Relaxed structures from a DFT study of Cu on B's site in BAs (F-43m)

They can include metastable forms and reference structures, such as a clean host or a free molecule. Learned potentials proposed many of the starting structures, and made any amorphous part.

A periodic cell (As108B107Cu, charge -2), relaxed in HSE06:
216
Lattice="0 14.3535 0 -14.3535 0 0 0 0 14.3535" pbc="T T T"
B -9.572 0 0
B -4.782 0 0
Cu 0 0 0
B -11.929 2.425 0.03
B -7.177 2.392 0
B -9.551 4.803 0.005
B 0 4.782 0
B -11.961 7.177 0
B -7.177 7.177 0
B -2.392 7.177 0
B -4.803 9.55 0.005
B 0 9.572 0
B -2.425 11.929 0.03
B -7.177 11.961 0
As -8.375 1.196 1.196
As -3.576 1.191 1.191
As -10.74 3.614 1.193
As -5.98 3.589 1.195
As -1.191 3.575 1.191
As -13.157 5.979 1.196
As -8.364 5.989 1.196
As -3.589 5.98 1.195
As -10.764 8.373 1.195
As -5.989 8.364 1.196
As -1.196 8.375 1.196
As -3.614 10.74 1.193
As -13.163 10.778 1.191
As -8.373 10.764 1.195
As -10.778 13.162 1.191
As -5.979 13.157 1.196
As -13.073 1.281 1.281
As -1.281 13.073 1.281
B -11.929 0.03 2.425
B -7.177 0 2.392
B -14.324 2.425 2.425
B -9.564 2.396 2.397
B -4.78 2.386 2.386
B -11.957 4.789 2.397
B -7.175 4.785 2.393
B -2.386 4.78 2.386
B -9.568 7.178 2.393
B -4.785 7.175 2.393
B 0 7.177 2.392
B -11.968 9.574 2.386
B -7.178 9.568 2.393
B -2.396 9.564 2.396
B -0.03 11.929 2.425
B -9.574 11.968 2.386
B -4.789 11.957 2.396
B -2.425 14.324 2.425
As -10.74 1.193 3.614
As -5.98 1.195 3.589
As -1.191 1.191 3.576
As -13.161 3.614 3.614
As -8.37 3.59 3.59
As -3.584 3.584 3.584
As -10.764 5.984 3.59
As -5.979 5.979 3.588
As -1.195 5.98 3.589
As -13.158 8.373 3.589
As -8.375 8.375 3.588
As -3.59 8.37 3.59
As -1.193 10.74 3.614
As -10.77 10.77 3.584
As -5.984 10.764 3.59
As -13.163 13.162 3.576
As -8.373 13.158 3.589
As -3.614 13.161 3.614
B -9.55 0.005 4.803
B 0 0 4.782
B -11.957 2.396 4.789
B -7.175 2.393 4.785
B -2.386 2.386 4.78
B -14.348 4.803 4.803
B -9.569 4.785 4.785
B -4.782 4.782 4.782
B -11.961 7.178 4.785
B -7.177 7.177 4.784
B -2.393 7.175 4.785
B -9.572 9.572 4.782
B -4.785 9.569 4.785
B -0.005 9.55 4.803
B -11.968 11.968 4.78
B -7.178 11.961 4.785
B -2.396 11.957 4.789
B -4.803 14.348 4.803
As -13.157 1.196 5.979
As -8.364 1.196 5.989
As -3.589 1.195 5.98
As -10.764 3.59 5.984
As -5.979 3.588 5.979
As -1.195 3.589 5.98
As -13.158 5.989 5.989
As -8.373 5.981 5.981
As -3.588 5.979 5.979
As -10.765 8.375 5.979
As -5.981 8.373 5.981
As -1.196 8.364 5.989
As -13.158 10.764 5.98
As -8.375 10.765 5.979
As -3.59 10.764 5.984
As -10.764 13.158 5.98
As -5.989 13.158 5.989
As -1.196 13.157 5.979
B -11.961 0 7.177
B -7.177 0 7.177
B -2.392 0 7.177
B -9.568 2.393 7.178
B -4.785 2.393 7.175
B 0 2.392 7.177
B -11.961 4.785 7.178
B -7.177 4.784 7.177
B -2.393 4.785 7.175
B -9.57 7.177 7.177
B -4.784 7.177 7.177
B 0 7.177 7.177
B -11.961 9.568 7.175
B -7.177 9.569 7.177
B -2.393 9.568 7.178
B -9.568 11.961 7.175
B -4.785 11.961 7.178
B 0 11.961 7.177
As -10.764 1.195 8.374
As -5.989 1.196 8.364
As -1.196 1.196 8.375
As -13.158 3.589 8.374
As -8.375 3.588 8.375
As -3.59 3.59 8.37
As -10.765 5.979 8.375
As -5.981 5.981 8.373
As -1.196 5.989 8.364
As -13.158 8.364 8.364
As -8.373 8.373 8.373
As -3.588 8.375 8.375
As -10.764 10.764 8.37
As -5.979 10.765 8.375
As -1.195 10.764 8.373
As -13.157 13.157 8.375
As -8.364 13.158 8.364
As -3.589 13.158 8.374
B -4.803 0.005 9.55
B 0 0 9.572
B -11.968 2.386 9.574
B -7.178 2.393 9.568
B -2.396 2.396 9.564
B -9.572 4.782 9.572
B -4.785 4.785 9.569
B -0.005 4.803 9.551
B -11.961 7.175 9.568
B -7.177 7.177 9.57
B -2.393 7.178 9.568
B -14.348 9.55 9.55
B -9.569 9.569 9.569
B -4.782 9.572 9.572
B -11.957 11.957 9.564
B -7.175 11.961 9.568
B -2.386 11.968 9.574
B -9.551 14.348 9.551
As -3.614 1.193 10.74
As -1.193 3.614 10.74
As -13.161 10.74 10.74
As -10.74 13.161 10.74
As -13.163 1.191 10.778
As -8.374 1.195 10.764
As -10.77 3.584 10.77
As -5.984 3.59 10.764
As -13.158 5.98 10.764
As -8.375 5.979 10.765
As -3.59 5.984 10.764
As -10.764 8.37 10.764
As -5.979 8.375 10.765
As -1.195 8.373 10.764
As -8.37 10.764 10.764
As -3.584 10.77 10.77
As -5.98 13.158 10.764
As -1.191 13.162 10.778
B -2.425 0.03 11.929
B -0.03 2.425 11.929
B -14.324 11.929 11.929
B -11.929 14.324 11.929
B -7.177 0 11.961
B -9.574 2.386 11.968
B -4.789 2.396 11.957
B -11.968 4.78 11.968
B -7.178 4.785 11.961
B -2.397 4.789 11.957
B -9.568 7.175 11.961
B -4.785 7.178 11.961
B 0 7.177 11.961
B -11.957 9.564 11.957
B -7.175 9.568 11.961
B -2.386 9.574 11.968
B -9.564 11.957 11.957
B -4.78 11.968 11.968
As -1.281 1.281 13.073
As -13.073 13.073 13.073
As -10.778 1.191 13.163
As -5.979 1.196 13.157
As -13.163 3.575 13.163
As -8.374 3.589 13.158
As -3.614 3.614 13.161
As -10.764 5.98 13.158
As -5.989 5.989 13.158
As -1.196 5.979 13.157
As -13.157 8.375 13.157
As -8.364 8.364 13.158
As -3.589 8.373 13.158
As -10.74 10.74 13.161
As -5.98 10.764 13.158
As -1.191 10.778 13.163
As -8.375 13.157 13.157
As -3.576 13.162 13.163
B -2.425 2.425 14.324
B -4.803 4.803 14.348
B -9.55 9.55 14.348
B -11.929 11.929 14.324

A periodic cell (As108B107Cu, charge -1, net moment 1 μB), relaxed in HSE06:
216
Lattice="0 14.3535 0 -14.3535 0 0 0 0 14.3535" pbc="T T T"
B -9.564 0 0
B -4.789 0 0.001
B -7.177 2.394 0.001
B -11.902 2.452 0.013
B -9.544 4.809 0.002
B -4.809 4.809 -0.001
B 0 4.789 0.001
B -11.959 7.177 0
B -7.177 7.177 0.001
B -2.394 7.177 0.001
B -9.544 9.544 -0.001
B -4.809 9.544 0.002
B 0 9.565 0
B -2.452 11.902 0.014
B -7.177 11.96 0.001
Cu 0.001 14.352 0
As -8.371 1.197 1.198
As -3.592 1.199 1.193
As -13.042 1.314 1.245
As -10.725 3.628 1.195
As -5.984 3.593 1.197
As -1.199 3.593 1.192
As -13.156 5.983 1.198
As -8.362 5.992 1.197
As -3.592 5.984 1.197
As -10.761 8.37 1.197
As -5.991 8.362 1.197
As -1.197 8.371 1.198
As -3.628 10.726 1.195
As -13.155 10.762 1.192
As -8.37 10.761 1.197
As -1.314 13.042 1.247
As -10.762 13.155 1.192
As -5.983 13.156 1.198
B -11.933 0.02 2.401
B -7.177 0 2.395
B -14.334 2.422 2.402
B -9.561 2.399 2.395
B -4.787 2.391 2.391
B -11.954 4.793 2.395
B -7.176 4.787 2.395
B -2.391 4.788 2.392
B -9.567 7.178 2.395
B -4.787 7.176 2.395
B 0 7.177 2.395
B -11.963 9.567 2.391
B -7.177 9.567 2.395
B -2.399 9.561 2.395
B -0.02 11.933 2.401
B -9.566 11.963 2.391
B -4.793 11.955 2.395
B -2.422 14.334 2.403
As -10.745 1.196 3.602
As -5.982 1.196 3.592
As -1.189 1.189 3.566
As -13.157 3.61 3.603
As -8.369 3.591 3.593
As -3.586 3.586 3.585
As -10.763 5.985 3.593
As -5.979 5.979 3.591
As -1.196 5.983 3.592
As -13.157 8.372 3.592
As -8.374 8.374 3.591
As -3.591 8.369 3.593
As -1.196 10.744 3.603
As -10.768 10.768 3.585
As -5.985 10.763 3.593
As -13.165 13.165 3.565
As -8.371 13.157 3.592
As -3.61 13.158 3.604
B -9.557 0.003 4.797
B 0 0 4.776
B -11.96 2.394 4.784
B -7.176 2.393 4.789
B -2.385 2.385 4.774
B -14.35 4.797 4.797
B -9.569 4.785 4.787
B -4.782 4.782 4.784
B -11.96 7.178 4.789
B -7.177 7.177 4.786
B -2.393 7.176 4.789
B -9.571 9.571 4.784
B -4.784 9.569 4.787
B -0.003 9.557 4.797
B -11.969 11.969 4.773
B -7.177 11.961 4.789
B -2.394 11.96 4.785
B -4.797 14.351 4.797
As -13.158 1.195 5.977
As -8.369 1.196 5.988
As -3.586 1.195 5.978
As -10.765 3.588 5.983
As -5.978 3.588 5.981
As -1.194 3.586 5.978
As -13.157 5.985 5.988
As -8.373 5.981 5.982
As -3.588 5.979 5.981
As -10.765 8.375 5.981
As -5.981 8.373 5.982
As -1.196 8.369 5.988
As -13.159 10.768 5.978
As -8.375 10.765 5.981
As -3.588 10.766 5.983
As -10.768 13.159 5.978
As -5.985 13.157 5.988
As -1.195 13.159 5.977
B -11.963 0 7.177
B -7.177 0 7.177
B -2.39 0 7.177
B -9.571 2.392 7.18
B -4.782 2.392 7.175
B 0 2.39 7.177
B -11.962 4.782 7.18
B -7.177 4.784 7.177
B -2.392 4.782 7.175
B -9.569 7.177 7.177
B -4.784 7.177 7.177
B 0 7.177 7.177
B -11.962 9.571 7.175
B -7.177 9.57 7.177
B -2.392 9.571 7.18
B -9.571 11.962 7.175
B -4.782 11.962 7.18
B 0 11.964 7.177
As -10.767 1.195 8.376
As -5.985 1.196 8.366
As -1.195 1.195 8.378
As -13.159 3.586 8.376
As -8.375 3.588 8.373
As -3.588 3.588 8.372
As -10.765 5.979 8.373
As -5.981 5.981 8.373
As -1.196 5.985 8.366
As -13.157 8.369 8.366
As -8.373 8.373 8.373
As -3.588 8.375 8.373
As -10.765 10.766 8.372
As -5.978 10.765 8.373
As -1.194 10.768 8.377
As -13.158 13.159 8.378
As -8.368 13.157 8.366
As -3.586 13.159 8.377
B -4.797 0.003 9.558
B 0 0 9.579
B -11.969 2.385 9.581
B -7.177 2.393 9.566
B -2.394 2.394 9.57
B -9.571 4.782 9.57
B -4.784 4.785 9.568
B -0.003 4.797 9.558
B -11.96 7.176 9.566
B -7.177 7.177 9.569
B -2.393 7.178 9.566
B -14.35 9.556 9.557
B -9.569 9.569 9.567
B -4.782 9.571 9.57
B -11.959 11.96 9.57
B -7.176 11.961 9.566
B -2.384 11.969 9.581
B -9.556 14.351 9.557
As -13.165 1.188 10.789
As -8.371 1.196 10.762
As -3.609 1.196 10.752
As -10.768 3.586 10.769
As -5.984 3.591 10.762
As -1.196 3.609 10.752
As -13.157 5.983 10.762
As -8.374 5.979 10.764
As -3.59 5.985 10.762
As -10.763 8.369 10.762
As -5.979 8.374 10.764
As -1.196 8.371 10.762
As -13.157 10.744 10.751
As -8.369 10.763 10.762
As -3.586 10.768 10.769
As -10.743 13.158 10.751
As -5.982 13.157 10.762
As -1.188 13.165 10.789
B -7.177 0 11.96
B -2.42 0.019 11.954
B -9.566 2.391 11.963
B -4.792 2.399 11.96
B -0.019 2.421 11.953
B -11.962 4.788 11.963
B -7.177 4.787 11.959
B -2.399 4.793 11.96
B -9.566 7.176 11.959
B -4.787 7.178 11.959
B 0 7.177 11.96
B -11.954 9.561 11.959
B -7.176 9.567 11.959
B -2.39 9.567 11.963
B -14.333 11.932 11.953
B -9.56 11.955 11.959
B -4.787 11.963 11.963
B -11.931 14.333 11.952
As -1.312 1.314 13.11
As -13.04 13.041 13.107
As -10.761 1.199 13.162
As -5.983 1.197 13.157
As -13.154 3.593 13.162
As -8.37 3.593 13.157
As -3.628 3.628 13.159
As -10.761 5.984 13.157
As -5.991 5.991 13.157
As -1.197 5.983 13.157
As -13.156 8.371 13.157
As -8.362 8.362 13.157
As -3.592 8.37 13.157
As -10.725 10.726 13.159
As -5.983 10.761 13.157
As -1.198 10.762 13.163
As -8.371 13.156 13.157
As -3.592 13.155 13.163
B -2.451 2.452 14.342
B -11.901 11.902 14.34

A periodic cell (As108B107Cu, net moment 2 μB), relaxed in HSE06:
216
Lattice="0 14.3535 0 -14.3535 0 0 0 0 14.3535" pbc="T T T"
B -9.564 0.003 0
B -7.176 2.394 0
B -2.413 2.411 0.004
B -11.892 2.46 0.012
B -14.351 4.788 0
B -9.542 4.812 0.001
B -4.795 4.794 0.003
B -11.96 7.178 0
B -7.178 7.176 0.002
B -2.395 7.174 0
B -4.813 9.54 0.002
B -9.56 9.559 0.003
B -0.004 9.564 0
B -11.942 11.942 0.005
B -2.463 11.892 0.014
B -7.179 11.959 0
B -4.79 14.349 0
Cu -0.002 14.352 0.074
As -8.37 1.199 1.198
As -3.592 1.187 1.197
As -10.719 3.634 1.198
As -5.981 3.589 1.198
As -1.189 3.589 1.195
As -13.155 5.983 1.198
As -8.361 5.992 1.198
As -3.59 5.98 1.198
As -10.765 8.372 1.198
As -5.994 8.36 1.198
As -1.2 8.369 1.198
As -3.636 10.718 1.199
As -13.167 10.763 1.196
As -8.373 10.764 1.198
As -10.762 13.165 1.197
As -5.985 13.154 1.199
As -13.018 1.33 1.259
As -1.337 13.021 1.261
B -11.927 0.018 2.416
B -7.177 -0.001 2.394
B -14.335 2.422 2.413
B -9.558 2.401 2.396
B -4.785 2.389 2.392
B -11.953 4.795 2.396
B -7.174 4.787 2.395
B -2.39 4.783 2.391
B -9.567 7.179 2.395
B -4.788 7.172 2.395
B -0.001 7.176 2.394
B -11.965 9.569 2.391
B -7.181 9.565 2.395
B -2.402 9.557 2.396
B -0.021 11.928 2.415
B -9.57 11.963 2.392
B -4.797 11.951 2.397
B -2.429 14.333 2.417
As -10.739 1.202 3.61
As -5.982 1.194 3.592
As -1.189 1.186 3.572
As -13.152 3.612 3.608
As -8.366 3.592 3.594
As -3.585 3.584 3.586
As -10.762 5.987 3.593
As -5.979 5.978 3.592
As -1.196 5.98 3.591
As -13.159 8.372 3.591
As -8.376 8.374 3.592
As -3.593 8.365 3.594
As -1.203 10.739 3.61
As -10.77 10.768 3.586
As -5.989 10.76 3.594
As -13.167 13.165 3.572
As -8.373 13.158 3.592
As -3.616 13.15 3.611
B -9.554 0.002 4.799
B -0.001 -0.001 4.781
B -11.957 2.396 4.789
B -7.174 2.393 4.788
B -2.386 2.385 4.776
B -14.351 4.798 4.798
B -9.567 4.786 4.787
B -4.782 4.781 4.785
B -11.961 7.18 4.788
B -7.177 7.176 4.786
B -2.394 7.172 4.788
B -9.573 9.571 4.785
B -4.788 9.566 4.787
B -0.004 9.553 4.799
B -11.969 11.967 4.776
B -7.181 11.959 4.788
B -2.398 11.956 4.79
B -4.801 14.349 4.8
As -13.158 1.196 5.978
As -8.366 1.197 5.989
As -3.588 1.193 5.978
As -10.762 3.591 5.984
As -5.978 3.588 5.982
As -1.194 3.586 5.978
As -13.156 5.987 5.988
As -8.372 5.981 5.983
As -3.589 5.976 5.982
As -10.766 8.376 5.982
As -5.983 8.371 5.983
As -1.199 8.364 5.989
As -13.161 10.766 5.978
As -8.377 10.765 5.982
As -3.593 10.761 5.985
As -10.767 13.159 5.978
As -5.989 13.155 5.989
As -1.198 13.156 5.978
B -11.962 0.001 7.175
B -7.178 -0.001 7.18
B -9.567 2.394 7.178
B -4.782 2.39 7.175
B 0.001 2.392 7.175
B -11.96 4.787 7.178
B -7.176 4.784 7.177
B -2.391 4.781 7.175
B -9.57 7.178 7.177
B -4.785 7.174 7.178
B -0.001 7.176 7.18
B -11.964 9.571 7.176
B -7.179 9.568 7.178
B -2.395 9.565 7.179
B -9.573 11.962 7.176
B -4.788 11.958 7.179
B -0.002 11.961 7.176
B -2.393 14.351 7.176
As -10.764 1.197 8.37
As -5.983 1.196 8.368
As -1.196 1.195 8.371
As -13.157 3.589 8.37
As -8.372 3.59 8.374
As -3.589 3.587 8.371
As -10.764 5.981 8.374
As -5.981 5.98 8.373
As -1.197 5.982 8.368
As -13.158 8.37 8.369
As -8.374 8.373 8.373
As -3.591 8.371 8.374
As -10.766 10.765 8.371
As -5.983 10.763 8.374
As -1.198 10.763 8.371
As -13.159 13.158 8.371
As -8.371 13.156 8.368
As -3.591 13.155 8.371
B -9.558 0.003 9.558
B -0.001 0 9.569
B -11.961 2.393 9.568
B -7.175 2.393 9.567
B -2.392 2.39 9.568
B -14.35 4.795 9.558
B -9.569 4.785 9.57
B -4.783 4.782 9.569
B -11.961 7.179 9.567
B -7.177 7.176 9.569
B -2.394 7.174 9.567
B -9.572 9.57 9.569
B -4.786 9.567 9.57
B -0.004 9.558 9.559
B -11.963 11.962 9.568
B -7.18 11.96 9.567
B -2.394 11.96 9.569
B -4.797 14.349 9.558
As -3.61 1.196 10.747
As -1.197 3.608 10.747
As -13.158 10.746 10.749
As -10.745 13.157 10.747
As -13.157 1.196 10.762
As -8.37 1.198 10.762
As -10.765 3.589 10.766
As -5.982 3.59 10.763
As -13.156 5.984 10.763
As -8.373 5.981 10.765
As -3.591 5.981 10.763
As -10.764 8.372 10.763
As -5.982 8.372 10.765
As -1.199 8.369 10.763
As -8.373 10.763 10.763
As -3.59 10.764 10.767
As -5.985 13.155 10.763
As -1.198 13.157 10.763
B -11.934 0.005 11.942
B -14.349 2.417 11.943
B -0.006 11.938 11.945
B -2.42 14.348 11.943
B -7.177 -0.001 11.959
B -9.563 2.395 11.96
B -4.788 2.391 11.961
B -11.959 4.789 11.96
B -7.175 4.786 11.96
B -2.392 4.787 11.961
B -9.568 7.179 11.96
B -4.786 7.174 11.96
B -0.001 7.176 11.96
B -11.962 9.566 11.962
B -7.18 9.567 11.96
B -2.395 9.563 11.961
B -9.566 11.961 11.961
B -4.791 11.958 11.961
As -1.291 1.288 13.054
As -13.061 13.067 13.055
As -10.755 1.205 13.162
As -5.983 1.195 13.158
As -13.148 3.596 13.162
As -8.368 3.594 13.158
As -3.606 3.605 13.155
As -10.76 5.985 13.158
As -5.985 5.984 13.157
As -1.196 5.981 13.158
As -13.159 8.371 13.158
As -8.37 8.368 13.157
As -3.595 8.367 13.158
As -10.748 10.748 13.155
As -5.987 10.759 13.158
As -1.206 10.757 13.163
As -3.598 13.147 13.163
As -8.372 13.158 13.158

A periodic cell (As108B107Cu, charge -1, net moment 1 μB), relaxed in HSE06:
216
Lattice="0 14.3535 0 -14.3535 0 0 0 0 14.3535" pbc="T T T"
B -9.564 0 0
B -4.789 0 0
Cu -0.001 0 -0.001
B -7.177 2.394 0
B -11.902 2.452 0.013
B -9.544 4.809 0.001
B 0 4.789 0
B -11.959 7.177 0
B -7.177 7.177 0
B -2.394 7.177 0
B -4.809 9.544 0.002
B 0 9.565 0
B -2.452 11.902 0.013
B -7.177 11.959 0
As -8.371 1.197 1.197
As -3.592 1.199 1.192
As -13.041 1.313 1.245
As -10.726 3.628 1.195
As -5.984 3.593 1.197
As -1.199 3.592 1.191
As -13.156 5.983 1.197
As -8.362 5.991 1.197
As -3.592 5.984 1.197
As -10.761 8.37 1.197
As -5.991 8.362 1.197
As -1.197 8.371 1.197
As -3.628 10.726 1.195
As -13.155 10.762 1.192
As -8.37 10.761 1.197
As -1.313 13.041 1.246
As -10.761 13.155 1.191
As -5.983 13.156 1.197
B -11.933 0.02 2.401
B -7.177 0 2.394
B -14.334 2.421 2.401
B -9.561 2.399 2.394
B -4.787 2.391 2.391
B -11.955 4.793 2.394
B -7.176 4.787 2.395
B -2.391 4.787 2.391
B -9.567 7.177 2.395
B -4.787 7.176 2.395
B 0 7.177 2.394
B -11.963 9.566 2.391
B -7.177 9.567 2.395
B -2.399 9.561 2.395
B -0.02 11.932 2.401
B -9.566 11.963 2.391
B -4.793 11.955 2.395
B -2.421 14.334 2.401
As -10.744 1.196 3.602
As -5.982 1.196 3.592
As -1.189 1.188 3.565
As -13.158 3.609 3.602
As -8.369 3.591 3.592
As -3.586 3.586 3.585
As -10.763 5.985 3.592
As -5.979 5.979 3.59
As -1.196 5.982 3.592
As -13.157 8.371 3.592
As -8.374 8.374 3.59
As -3.591 8.369 3.592
As -1.196 10.744 3.603
As -10.768 10.768 3.585
As -5.985 10.763 3.592
As -13.165 13.165 3.565
As -8.371 13.157 3.592
As -3.61 13.158 3.603
B -9.557 0.003 4.796
B 0 0 4.775
B -11.96 2.394 4.784
B -7.176 2.393 4.788
B -2.385 2.385 4.773
B -14.351 4.797 4.796
B -9.569 4.785 4.786
B -4.782 4.782 4.784
B -11.961 7.178 4.788
B -7.177 7.177 4.785
B -2.393 7.176 4.788
B -9.571 9.571 4.784
B -4.785 9.569 4.786
B -0.003 9.556 4.797
B -11.969 11.969 4.773
B -7.177 11.961 4.788
B -2.394 11.96 4.784
B -4.797 14.351 4.797
As -13.159 1.195 5.976
As -8.369 1.196 5.988
As -3.586 1.195 5.977
As -10.766 3.588 5.982
As -5.979 3.588 5.981
As -1.195 3.586 5.977
As -13.157 5.985 5.988
As -8.373 5.981 5.981
As -3.588 5.979 5.981
As -10.765 8.375 5.981
As -5.981 8.373 5.981
As -1.196 8.369 5.988
As -13.159 10.768 5.978
As -8.375 10.765 5.981
As -3.588 10.766 5.982
As -10.768 13.159 5.977
As -5.985 13.157 5.988
As -1.195 13.159 5.976
B -11.963 0 7.177
B -7.177 0 7.177
B -2.39 0 7.177
B -9.571 2.392 7.179
B -4.782 2.392 7.174
B 0 2.39 7.177
B -11.962 4.782 7.179
B -7.177 4.784 7.177
B -2.392 4.782 7.174
B -9.57 7.177 7.177
B -4.784 7.177 7.177
B 0 7.177 7.177
B -11.962 9.571 7.174
B -7.177 9.57 7.177
B -2.392 9.571 7.179
B -9.571 11.962 7.174
B -4.782 11.962 7.179
B 0 11.963 7.177
As -10.768 1.195 8.376
As -5.985 1.196 8.366
As -1.195 1.195 8.377
As -13.159 3.586 8.376
As -8.375 3.588 8.373
As -3.588 3.588 8.371
As -10.765 5.979 8.373
As -5.981 5.981 8.372
As -1.196 5.985 8.366
As -13.157 8.369 8.366
As -8.373 8.373 8.372
As -3.588 8.375 8.373
As -10.766 10.766 8.371
As -5.978 10.765 8.373
As -1.195 10.768 8.376
As -13.159 13.159 8.377
As -8.369 13.157 8.366
As -3.586 13.159 8.376
B -4.797 0.003 9.557
B 0 0 9.578
B -11.969 2.385 9.58
B -7.177 2.393 9.565
B -2.394 2.394 9.569
B -9.571 4.782 9.57
B -4.785 4.785 9.567
B -0.003 4.797 9.557
B -11.961 7.176 9.565
B -7.177 7.177 9.568
B -2.393 7.178 9.565
B -14.35 9.557 9.557
B -9.569 9.569 9.567
B -4.782 9.571 9.57
B -11.96 11.96 9.569
B -7.176 11.961 9.565
B -2.385 11.969 9.58
B -9.556 14.351 9.557
As -13.165 1.189 10.789
As -8.371 1.196 10.762
As -3.609 1.196 10.751
As -10.768 3.586 10.769
As -5.985 3.591 10.761
As -1.196 3.61 10.751
As -13.157 5.982 10.762
As -8.374 5.979 10.763
As -3.591 5.985 10.761
As -10.763 8.369 10.761
As -5.979 8.374 10.763
As -1.196 8.371 10.762
As -13.158 10.744 10.751
As -8.369 10.763 10.761
As -3.586 10.768 10.769
As -10.744 13.158 10.751
As -5.982 13.157 10.762
As -1.188 13.165 10.789
B -7.177 0 11.959
B -2.421 0.02 11.953
B -9.566 2.391 11.963
B -4.793 2.399 11.959
B -0.02 2.421 11.952
B -11.963 4.787 11.963
B -7.177 4.787 11.959
B -2.399 4.793 11.959
B -9.567 7.176 11.959
B -4.787 7.178 11.959
B 0 7.177 11.959
B -11.954 9.561 11.959
B -7.176 9.567 11.959
B -2.391 9.567 11.963
B -14.334 11.933 11.953
B -9.561 11.955 11.959
B -4.787 11.963 11.963
B -11.932 14.334 11.952
As -1.313 1.314 13.108
As -13.04 13.041 13.108
As -10.761 1.199 13.162
As -5.983 1.197 13.156
As -13.155 3.592 13.162
As -8.37 3.593 13.157
As -3.628 3.628 13.159
As -10.761 5.984 13.157
As -5.991 5.992 13.156
As -1.197 5.983 13.156
As -13.156 8.371 13.156
As -8.362 8.362 13.156
As -3.592 8.37 13.157
As -10.725 10.726 13.159
As -5.984 10.761 13.157
As -1.199 10.762 13.162
As -8.371 13.156 13.156
As -3.592 13.155 13.162
B -2.452 2.452 14.341
B -11.902 11.902 14.341
B -4.809 4.809 14.352
B -9.544 9.544 14.352
